* MnOTeZn (P3m1), +2% biaxial strain in the (0001) plane: CHGNet 0.3.0 (machine-learned potential) E_strained − E_unstrained 4.013 meV atom⁻¹, direction-averaged in-plane stress σ_ip (positive for tension) 1.448 GPa
* As2Ga2InSb (P3m1): PET-OMat-S (machine-learned potential) C44 26.09 GPa
* AlO6ScY2 (R-3): DFT-PBEsol C13 60.50 GPa, C33 243.4 GPa, C44 61.14 GPa, isotropic Poisson ratio (VRH) 0.281, speed of sound (longitudinal, polycrystalline) 7.161 km/s, polycrystalline shear wave velocity 3.955 km/s
* C3Si2Ta (P3m1), +1% biaxial strain in the (11-20) plane, other dimensions held: MACE-MPA-0 (machine-learned potential) E_strained − E_unstrained 3.316 meV atom⁻¹, direction-averaged in-plane stress σ_ip (positive for tension) 4.427 GPa
* FeNi6Pt (Cmcm): DFT-r2SCAN net spin moment 0.99 μ_B/atom
* C4Si3Ta (P3m1): DFT-PBEsol V/N 11.3 Å³/atom
* TaSSe (R3m): DFT (LDA) average DOS within approximately ±0.4 eV of the Fermi level 0.475 states/eV per atom
* ordered ZnSe0.5Te0.5 (P-4m2): DFT-PBEsol formation energy from the elements -0.51 eV per atom
* As2Pt2Sr (P4/nmm): DFT-PBEsol lattice parameter a 4.459 Å, c 9.871 Å, crystallographic density D_x 10.62 g/cm^3, mean distance to the closest neighbouring atom 2.674 Å
* ordered PbS0.5Se0.5 (R-3m): DFT-PBE lowest optical phonon frequency at Γ (imaginary shown as negative) 29.20 cm⁻¹
* TiTaW6 (Pmmm): SCAN average DOS within approximately ±0.2 eV of the Fermi level 0.496 states/eV per atom
* AlB3N2P2 (P3m1), at 1.5 GPa: r2SCAN+rVV10 average DOS within approximately ±0.2 eV of the Fermi level 0.150 states/eV per atom
* ordered In0.5Ga0.5S0.5Se0.5, two-dimensional crystal, -0.5% biaxial strain in its plane: DFT-r2SCAN mean distance to the closest neighbouring atom 2.444 Å, thickness d from the bottommost to the topmost atom 5.186 Å, shortest S nearest-neighbour distance 2.351 Å, distance from sulfur to the furthest atom in its first coordination sphere 2.551 Å
* ordered CdSnS1.5Se0.5 (Cm): DFT-PBEsol lattice parameter a 13.09 Å, lattice constant b 4.011 Å, c 6.939 Å, crystallographic density D_x 5.905 g/cm^3, mean distance to the closest neighbouring atom 2.719 Å, ∠(a, c) of the conventional cell 100.3 °
* zinc silicon nitride (P3m1), +1.6% uniaxial strain along [1-100]: DFT-PBEsol lowest optical phonon frequency at Γ (imaginary shown as negative) 160.9 cm⁻¹
* HfRuNiSi2 (I-4m2): DFT-PBEsol lattice parameter a 3.784 Å, c 9.852 Å, crystallographic density D_x 9.285 g/cm^3, mean distance to the closest neighbouring atom 2.422 Å
* CrLa2Sc (Pmm2): DFT (LDA) net spin moment 0.70 μ_B/atom
* lanthanum indium oxide (P3m1): DFT-HSE06 theoretical smallest direct gap 3.243 eV
* TiNbN2 (P4/mmm), +2.4% biaxial strain in the (110) plane: rSCAN average DOS within approximately ±0.2 eV of the Fermi level 0.502 states/eV per atom, ⟨v_F⟩ 7.115 10⁵ m/s
* ordered PbZr0.5Ti0.5O3 (P4mm), +1% biaxial strain in the (001) plane: DFT (LDA) (remark: doubtful) electron effective mass 0.82 m_e
* Mo3ReSe8 (Pmm2): optB88-vdW formation energy from the elements -0.51 eV per atom
* ordered Ta0.4Nb0.6N (P-6m2), +0.8% biaxial strain in the (0001) plane: DFT-PBEsol V/N 10.8 Å³/atom
* cubic caesium calcium bromide: DFT-r2SCAN V/N 37.3 Å³/atom
* HIn2N (R3m), on the lattice of Li2HN: DFT-r2SCAN average DOS within approximately ±0.2 eV of the Fermi level 0.145 states/eV per atom, ⟨v_F⟩ 3.604 10⁵ m/s